Relaxed structures from a DFT study of these cases:
- tetrakis(dimethylamido)hafnium adsorbed on a full inhibitor layer of butanethiol (bound by BuSH + OH* → C4H9S* + H2O; 5.8 per nm²) on hydroxylated hexagonal La2O3(0001), with 10.0 OH per nm²
- the reaction [C4H9S]* + Hf(NMe2)4 → NMe2* + [C4H9S]Hf(NMe2)3 (Hf(NMe2)4 = tetrakis(dimethylamido)hafnium) at a full inhibitor layer of butanethiol (bound by BuSH + OH* → C4H9S* + H2O; 5.8 per nm²) on hydroxylated hexagonal La2O3(0001), with 10.0 OH per nm²
- the reaction O-H* + Hf(NMe2)4 → O-Hf(NMe2)3* + HNMe2 (Hf(NMe2)4 = tetrakis(dimethylamido)hafnium) at a full inhibitor layer of butanethiol (bound by BuSH + OH* → C4H9S* + H2O; 5.8 per nm²) on hydroxylated hexagonal La2O3(0001), with 10.0 OH per nm²
- tetrakis(dimethylamido)hafnium adsorbed on a full inhibitor layer of butanethiol (bound by BuSH + OH* → C4H9S* + H2O; 5.8 per nm²), less one molecule per cell, on hydroxylated hexagonal La2O3(0001), with 10.0 OH per nm²
- the reaction [C4H9S]* + Hf(NMe2)4 → NMe2* + [C4H9S]Hf(NMe2)3 (Hf(NMe2)4 = tetrakis(dimethylamido)hafnium) at a full inhibitor layer of butanethiol (bound by BuSH + OH* → C4H9S* + H2O; 5.8 per nm²), less one molecule per cell, on hydroxylated hexagonal La2O3(0001), with 10.0 OH per nm²
- the reaction O-H* + Hf(NMe2)4 → O-Hf(NMe2)3* + HNMe2 (Hf(NMe2)4 = tetrakis(dimethylamido)hafnium) at a full inhibitor layer of butanethiol (bound by BuSH + OH* → C4H9S* + H2O; 5.8 per nm²), less one molecule per cell, on hydroxylated hexagonal La2O3(0001), with 10.0 OH per nm²

They can include metastable forms and reference structures, such as a clean host or a free molecule. Learned potentials proposed many of the starting structures, and made any amorphous part.

A slab (C32H84HfLa36N4O54S6), relaxed in r2SCAN+rVV10 with the first 45 atoms held:
217
Lattice="11.7859 0 0 -5.893 10.2069 0 0 0 35" pbc="T T F"
O 1.963 1.134 6
O 5.891 1.134 6
O 9.82 1.134 6
O -0.001 4.536 6
O 3.927 4.536 6
O 7.856 4.536 6
O -1.966 7.938 6
O 1.963 7.938 6
O 5.891 7.938 6
La -0.001 2.267 6.603
La 3.928 2.267 6.603
La 7.856 2.267 6.603
La -1.965 5.67 6.603
La 1.963 5.67 6.603
La 5.892 5.67 6.603
La -3.93 9.072 6.603
La -0.001 9.072 6.603
La 3.928 9.072 6.603
O 3.926 0 8.106
O 7.855 0 8.106
O 11.784 0 8.106
O 1.962 3.402 8.106
O 5.891 3.402 8.106
O 9.82 3.402 8.106
O -0.002 6.805 8.106
O 3.926 6.805 8.106
O 7.855 6.805 8.106
La 1.96 1.131 9.585
La 5.888 1.131 9.585
La 9.817 1.131 9.585
La -0.005 4.533 9.585
La 3.924 4.533 9.585
La 7.853 4.533 9.585
La -1.969 7.936 9.585
La 1.96 7.936 9.585
La 5.888 7.936 9.585
O -0.004 2.265 10.241
O 3.924 2.265 10.241
O 7.853 2.265 10.241
O -1.968 5.668 10.241
O 1.96 5.668 10.241
O 5.889 5.668 10.241
O -3.933 9.07 10.241
O -0.004 9.07 10.241
O 3.924 9.07 10.241
O 5.899 1.059 12.022
O 1.894 1.177 12.028
O 9.872 1.164 12.032
O 5.882 7.903 11.958
O 3.967 4.59 12.077
O 7.808 4.566 12.081
O -1.916 7.91 12.114
O 1.914 7.893 12.118
O -0.001 4.556 12.315
La 3.9 2.242 12.665
La 7.884 2.232 12.684
La -2.049 5.657 12.746
La 5.898 5.749 12.705
La -3.992 9.106 12.716
La 0.003 9.083 12.661
La 3.976 9.095 12.739
La -0.014 2.197 12.848
La 2.038 5.645 12.77
O 5.875 2.862 14.096
O 5.89 9.914 14.054
O 2.479 3.304 14.316
O 9.323 3.271 14.338
O -3.998 7.174 14.268
O 3.97 7.187 14.347
O 3.69 0.234 14.351
O 8.125 0.182 14.425
H 5.9 3.671 14.661
O 0.038 8.675 15.048
O -1.678 5.904 15.13
O 5.916 5.234 15.224
O 1.665 5.898 15.226
O 0.003 2.277 15.446
La 5.854 0.845 15.664
La 5.923 7.805 15.669
La 2.118 1.394 15.818
La 3.728 4.74 15.811
La 8.111 4.719 15.788
La 9.689 1.328 15.87
La -2.087 8.111 15.852
La 2.077 8.071 15.93
La -0.032 4.572 16.026
O 4.316 2.5 16.525
O 7.461 2.518 16.478
O 4.219 9.275 16.649
O -4.311 9.412 16.641
O -1.677 10.064 17.294
H 7.492 2.388 17.439
H 4.248 2.325 17.471
H 4.186 9.211 17.613
H -4.014 9.335 17.555
S -0.047 7.002 17.761
S -3.811 6.618 17.892
S 1.916 3.659 18.009
S 4.236 6.707 17.979
H -1.087 9.919 18.045
S 7.548 0.218 18.081
S -1.742 3.353 18.059
H 4.613 4.304 18.231
H 0.682 1.605 18.365
H 2.434 1.357 18.667
C 1.586 2.049 18.809
C 4.888 5.208 18.792
H 5.978 5.279 18.754
H 2.259 8.272 19.023
H 6.518 7.99 19.221
H 8.158 2.594 19.343
H 8.346 4.365 19.409
C -4.25 7.611 19.366
H -3.563 8.464 19.421
C 1.931 9.231 19.432
C 8.878 3.412 19.464
H -1.502 6.277 19.475
C -0.57 6.848 19.498
H -0.807 7.851 19.872
H 0.971 9.049 19.92
H 3.878 9.994 19.952
H 0.534 5.119 20.085
H 4.469 2.868 20.227
H 3.304 5.038 20.23
C 4.398 5.016 20.215
H 1.439 6.6 20.242
C 1.353 2.258 20.295
H 0.532 2.968 20.414
C 0.446 6.165 20.395
C 2.943 9.715 20.456
H 7.034 5.894 20.558
H 0.096 0.552 20.689
H 2.242 2.731 20.724
H 5.986 3.626 20.665
C 7.614 6.815 20.66
H 1.812 0.231 20.83
H 10.095 2.301 20.844
C 9.573 3.264 20.809
C 4.9 3.701 20.8
H 4.746 5.851 20.835
H -3.135 6.512 20.842
H 8.469 0.423 20.935
H -1.447 4.04 20.913
H 3.813 7.843 21.028
C 1.041 0.977 21.051
C 3.219 8.634 21.5
H 3.82 0.411 21.693
H 6.166 1.014 21.743
H 6.035 7.844 21.685
H 7.79 2.615 21.82
C 7.093 7.615 21.847
H 2.276 8.158 21.79
H 8.09 4.334 21.94
C 0.069 6.26 21.87
H -4.178 8.578 21.883
C 8.583 3.357 21.965
H -0.966 5.921 22.014
H -1.619 8.931 22.007
H 0.081 7.313 22.181
H 0.798 9.594 22.177
C 4.55 3.558 22.274
H 3.473 3.662 22.429
H 0.966 4.39 22.498
H 4.83 9.697 22.482
C -1.858 9.891 22.494
C 6.322 0.332 22.596
C 0.973 1.229 22.55
H 2.039 5.782 22.637
H 4.853 2.592 22.683
C 3.916 9.164 22.743
H 0.164 1.924 22.79
C 1.003 5.451 22.76
H 1.907 1.668 22.91
H 5.035 4.342 22.864
H 0.803 0.313 23.12
H -2.778 9.749 23.07
H 7.107 0.759 23.225
H 6.726 5.95 23.192
C 7.277 6.894 23.174
N 5.108 0.136 23.348
C 9.23 3.149 23.327
H -3.455 6.663 23.35
H 3.271 9.864 23.281
H 9.666 2.149 23.405
H 4.183 8.36 23.433
H -1.754 3.874 23.499
H 0.743 5.545 23.817
H 6.925 7.502 24.011
H 8.501 3.258 24.133
H -1.157 7.53 24.371
H 2.209 3.089 24.703
H 3.952 3.152 24.98
Hf 4.762 0.404 25.338
C 3.002 2.825 25.42
H 0.937 1.122 25.539
C -1.259 7.429 25.453
H 8.424 1.079 25.654
N 3.026 1.405 25.709
H -2.16 6.829 25.656
H 1.572 9.799 25.693
H -0.398 6.849 25.822
N -1.335 8.729 26.075
C 7.606 0.565 26.181
C 1.765 0.941 26.242
N 6.379 1.339 26.154
H 7.3 3.233 26.348
H 2.837 3.426 26.327
H -4.085 10.076 26.443
C 6.527 2.61 26.823
H 5.589 3.169 26.804
H 7.947 0.369 27.208
H 1.506 1.454 27.181
C -1.453 8.64 27.518
H -2.374 8.118 27.82
H 6.819 2.485 27.877
H -0.605 8.105 27.971
H -1.487 9.64 27.968

A slab (C32H84HfLa36N4O54S6), relaxed in r2SCAN+rVV10 with the first 45 atoms held:
217
Lattice="11.7859 0 0 -5.893 10.2069 0 0 0 35" pbc="T T F"
O 1.963 1.134 6
O 5.891 1.134 6
O 9.82 1.134 6
O -0.001 4.536 6
O 3.927 4.536 6
O 7.856 4.536 6
O -1.966 7.938 6
O 1.963 7.938 6
O 5.891 7.938 6
La -0.001 2.267 6.603
La 3.928 2.267 6.603
La 7.856 2.267 6.603
La -1.965 5.67 6.603
La 1.963 5.67 6.603
La 5.892 5.67 6.603
La -3.93 9.072 6.603
La -0.001 9.072 6.603
La 3.928 9.072 6.603
O 3.926 0 8.106
O 7.855 0 8.106
O 11.784 0 8.106
O 1.962 3.402 8.106
O 5.891 3.402 8.106
O 9.82 3.402 8.106
O -0.002 6.805 8.106
O 3.926 6.805 8.106
O 7.855 6.805 8.106
La 1.96 1.131 9.585
La 5.888 1.131 9.585
La 9.817 1.131 9.585
La -0.005 4.533 9.585
La 3.924 4.533 9.585
La 7.853 4.533 9.585
La -1.969 7.936 9.585
La 1.96 7.936 9.585
La 5.888 7.936 9.585
O -0.004 2.265 10.241
O 3.924 2.265 10.241
O 7.853 2.265 10.241
O -1.968 5.668 10.241
O 1.96 5.668 10.241
O 5.889 5.668 10.241
O -3.933 9.07 10.241
O -0.004 9.07 10.241
O 3.924 9.07 10.241
O 5.898 1.059 12.023
O 1.894 1.178 12.029
O 9.871 1.163 12.032
O 5.882 7.902 11.958
O 3.968 4.59 12.075
O 7.807 4.566 12.08
O -1.917 7.91 12.116
O 1.914 7.893 12.119
O 0 4.555 12.316
La 3.9 2.244 12.665
La 7.883 2.233 12.685
La -2.05 5.655 12.745
La 5.898 5.749 12.709
La -3.994 9.106 12.717
La 0.003 9.083 12.659
La 3.977 9.094 12.739
La -0.015 2.196 12.845
La 2.04 5.643 12.77
O 5.874 2.867 14.095
O 5.888 9.915 14.053
O 2.485 3.306 14.322
O 9.323 3.272 14.337
O -4.002 7.176 14.271
O 3.975 7.186 14.349
O 3.687 0.236 14.352
O 8.124 0.179 14.425
H 5.9 3.672 14.664
O 0.034 8.675 15.044
O -1.679 5.901 15.124
O 5.917 5.234 15.234
O 1.667 5.898 15.219
O 0.005 2.276 15.44
La 5.849 0.845 15.66
La 5.921 7.804 15.678
La 2.119 1.396 15.819
La 3.729 4.744 15.822
La 8.114 4.718 15.795
La -2.091 8.109 15.846
La 9.691 1.327 15.865
La 2.076 8.072 15.923
La -0.029 4.571 16.016
O 4.316 2.504 16.534
O 7.465 2.513 16.47
O 4.215 9.278 16.648
O -4.31 9.413 16.642
O -1.68 10.059 17.291
H 7.493 2.376 17.43
H 4.259 2.33 17.481
H 4.173 9.211 17.611
H -4.01 9.341 17.555
S -0.046 7.003 17.74
S 7.965 6.613 17.894
S 1.916 3.673 18.017
S 4.218 6.722 17.997
H -1.079 9.916 18.034
S 7.526 0.214 18.076
S -1.74 3.345 18.054
H 4.584 4.323 18.288
H 0.727 1.601 18.395
H 2.492 1.367 18.612
C 1.645 2.048 18.805
C 4.877 5.235 18.827
H 5.966 5.304 18.768
H 2.263 8.33 19.121
H 6.617 8.069 19.249
H 8.184 2.582 19.376
H -1.471 6.162 19.425
C -4.168 7.639 19.371
H -3.436 8.455 19.399
C 8.911 3.395 19.488
H 8.381 4.351 19.453
C -0.575 6.787 19.465
C 1.844 9.273 19.478
H -0.875 7.767 19.854
H 0.856 9.048 19.887
H 0.602 5.11 20.075
H 3.701 10.146 20.131
H 1.445 6.63 20.206
C 1.481 2.209 20.307
H 3.329 5.01 20.3
C 4.421 5.071 20.265
H 4.69 2.935 20.364
C 0.472 6.156 20.365
H 0.64 2.882 20.491
H 0.357 0.402 20.639
H 7.003 5.993 20.605
C 2.736 9.85 20.563
H 2.372 2.706 20.709
H 6.132 3.852 20.735
C 7.685 6.846 20.668
H 2.092 0.213 20.799
H 10.156 2.27 20.834
C 9.652 3.243 20.808
H 4.711 5.96 20.839
H -3.095 6.433 20.791
C 5.047 3.829 20.894
H -1.346 4.002 20.866
H 8.179 0.562 20.959
C 1.261 0.889 21.027
H 3.508 7.986 21.294
C 2.959 8.848 21.691
C 0.082 6.278 21.831
H 6.32 8.105 21.757
H 5.666 0.263 21.937
C 7.328 7.69 21.885
H -3.78 8.547 21.945
H -1.667 9.444 21.872
H 4.054 0.998 22.01
H 7.95 2.612 21.979
C 8.729 3.384 22.015
H 8.204 4.342 21.955
H -0.929 5.877 21.983
H 1.989 8.462 22.024
H 0.019 7.341 22.088
C 4.645 0.143 22.339
C 4.751 3.712 22.382
C 1.148 1.09 22.53
H 3.685 3.564 22.573
H 1.098 4.504 22.554
H 2.073 5.969 22.627
H 4.659 9.875 22.561
H 0.279 1.707 22.772
H 5.29 2.88 22.843
C 1.06 5.578 22.762
H 2.029 1.605 22.924
H 5.045 4.626 22.905
C 3.702 9.45 22.874
H 1.049 0.145 23.07
H 6.739 6.032 23.158
C 7.402 6.901 23.184
H 9.013 0.051 23.328
C 9.48 3.299 23.338
H -1.491 4.028 23.374
H -3.369 6.532 23.361
H 9.919 2.309 23.482
H 3.903 8.708 23.65
N 4.649 0.048 23.776
H 0.788 5.705 23.813
H -0.937 8.152 23.931
H 0.555 9.119 23.86
H 7.116 7.515 24.04
H 8.819 3.495 24.185
C -0.48 9.104 24.235
H 1.03 3.215 24.703
H 3.08 4.675 24.742
H 7.11 1.243 24.795
H -0.41 9.085 25.336
N 2.951 2.67 25.418
Hf 4.079 0.968 25.497
H 1.122 1.627 25.478
C 1.504 2.651 25.519
C 3.461 4.022 25.541
H 4.551 4.028 25.491
H -2.719 8.118 25.591
C 7.138 1.515 25.853
H 7.635 2.493 25.932
H 7.78 0.788 26.375
N 5.802 1.562 26.406
H 1.161 3.1 26.465
H 3.162 4.476 26.499
H -4.228 8.274 26.495
C -3.149 8.492 26.521
N -2.899 9.906 26.676
H -2.725 7.905 27.351
C 5.812 2.012 27.782
H 1.316 0.024 27.924
C 2.401 0.206 27.898
H 6.244 3.02 27.872
H 2.547 1.287 27.985
H 4.797 2.055 28.186
H 6.399 1.346 28.432
H -3.059 9.942 28.793

A slab (C24H60La36O54S6), relaxed in r2SCAN+rVV10 with the first 45 atoms held:
180
Lattice="11.7859 0 0 -5.893 10.2069 0 0 0 32.5" pbc="T T F"
O 1.963 1.134 6
O 5.891 1.134 6
O 9.82 1.134 6
O -0.001 4.536 6
O 3.927 4.536 6
O 7.856 4.536 6
O -1.966 7.938 6
O 1.963 7.938 6
O 5.891 7.938 6
La -0.001 2.267 6.603
La 3.928 2.267 6.603
La 7.856 2.267 6.603
La -1.965 5.67 6.603
La 1.963 5.67 6.603
La 5.892 5.67 6.603
La -3.93 9.072 6.603
La -0.001 9.072 6.603
La 3.928 9.072 6.603
O 3.926 0 8.106
O 7.855 0 8.106
O 11.784 0 8.106
O 1.962 3.402 8.106
O 5.891 3.402 8.106
O 9.82 3.402 8.106
O -0.002 6.805 8.106
O 3.926 6.805 8.106
O 7.855 6.805 8.106
La 1.96 1.131 9.585
La 5.888 1.131 9.585
La 9.817 1.131 9.585
La -0.005 4.533 9.585
La 3.924 4.533 9.585
La 7.853 4.533 9.585
La -1.969 7.936 9.585
La 1.96 7.936 9.585
La 5.888 7.936 9.585
O -0.004 2.265 10.241
O 3.924 2.265 10.241
O 7.853 2.265 10.241
O -1.968 5.668 10.241
O 1.96 5.668 10.241
O 5.889 5.668 10.241
O -3.933 9.07 10.241
O -0.004 9.07 10.241
O 3.924 9.07 10.241
O 5.897 1.06 12.022
O 1.893 1.178 12.028
O 9.871 1.163 12.031
O 5.883 7.902 11.958
O 3.968 4.59 12.073
O 7.808 4.566 12.082
O -1.918 7.911 12.114
O 1.914 7.892 12.118
O 0.002 4.555 12.313
La 3.899 2.244 12.666
La 7.883 2.232 12.683
La -2.047 5.657 12.744
La 5.897 5.749 12.709
La -3.994 9.107 12.717
La 0.004 9.083 12.658
La 3.976 9.094 12.74
La -0.016 2.196 12.847
La 2.041 5.642 12.772
O 5.875 2.867 14.093
O 5.885 9.919 14.053
O 2.491 3.306 14.327
O 9.33 3.269 14.334
O -3.999 7.176 14.271
O 3.975 7.18 14.344
O 3.687 0.24 14.352
O 8.12 0.18 14.416
H 5.898 3.672 14.664
O 0.032 8.672 15.042
O -1.672 5.9 15.123
O 5.918 5.235 15.236
O 1.666 5.895 15.227
O 0.008 2.277 15.443
La 5.847 0.845 15.654
La 5.922 7.801 15.679
La 2.122 1.397 15.825
La 3.73 4.745 15.83
La 8.117 4.714 15.787
La -2.089 8.104 15.848
La 9.695 1.325 15.862
La 2.072 8.069 15.925
La -0.031 4.569 16.027
O 4.318 2.504 16.539
O 7.467 2.511 16.462
O 4.212 9.271 16.636
O -4.31 9.413 16.647
O -1.677 10.055 17.288
H 7.493 2.373 17.422
H 4.27 2.329 17.485
H 4.168 9.195 17.598
H -4.007 9.343 17.559
S -0.041 7 17.755
S 7.951 6.601 17.878
S 1.908 3.671 18.025
S 4.223 6.733 18.001
H -1.066 9.913 18.023
S 7.523 0.208 18.062
S -1.745 3.34 18.056
H 4.586 4.332 18.275
H 0.772 1.572 18.43
H 2.541 1.392 18.651
C 1.676 2.051 18.836
C 4.871 5.239 18.825
H 5.961 5.307 18.779
H 2.22 8.298 19.078
H 8.171 2.538 19.339
H 6.743 8.132 19.28
H 8.307 4.312 19.4
C -4.075 7.628 19.374
H -3.285 8.387 19.394
C 8.868 3.376 19.458
H -1.484 6.23 19.454
C -0.57 6.828 19.488
C 1.881 9.265 19.457
H -0.839 7.823 19.862
H 0.914 9.097 19.934
H 3.825 10.039 19.961
H 0.565 5.127 20.102
C 1.503 2.23 20.337
H 4.544 2.911 20.283
H 3.304 5.04 20.282
C 4.398 5.055 20.255
H 1.436 6.632 20.254
C 0.453 6.174 20.398
H 0.596 2.815 20.51
C 2.879 9.8 20.468
H 6.943 6.071 20.639
H 0.575 0.328 20.724
H 2.337 2.827 20.718
H 6.043 3.727 20.666
H -3.102 6.253 20.712
C 7.746 6.813 20.659
H 10.142 2.318 20.826
C 9.578 3.258 20.797
C 4.961 3.762 20.838
H 2.323 0.314 20.859
H 8.407 0.538 20.882
H -1.472 4.063 20.889
H 4.723 5.91 20.86
C 1.431 0.91 21.088
H 3.589 7.901 21.159
C 3.13 8.797 21.589
H 6.688 8.278 21.823
H 7.893 2.485 21.9
H 8.018 4.229 21.919
C 0.055 6.279 21.867
C -4.179 7.687 21.899
H -3.352 8.405 21.927
C 8.611 3.311 21.977
H -0.967 5.902 22.002
H 2.17 8.476 22.009
H 0.022 7.337 22.159
C 4.673 3.607 22.325
H 4.941 9.754 22.29
H 3.6 3.662 22.525
H 1.012 4.452 22.529
C 1.323 1.118 22.592
H 5.041 2.656 22.713
H 2.033 5.884 22.653
C 4.005 9.366 22.695
H 0.43 1.697 22.841
C 1.01 5.518 22.776
H 5.15 4.407 22.897
H 2.188 1.669 22.969
H 1.268 0.171 23.133
H 6.757 6.167 23.191
C 7.591 6.874 23.186
H 3.503 10.194 23.201
C 9.329 3.25 23.317
H -3.274 6.297 23.298
H 9.897 2.321 23.416
H -1.748 4.077 23.419
H 4.253 8.616 23.45
H 0.741 5.618 23.829
H -4.298 7.515 24.063
H 8.629 3.304 24.153
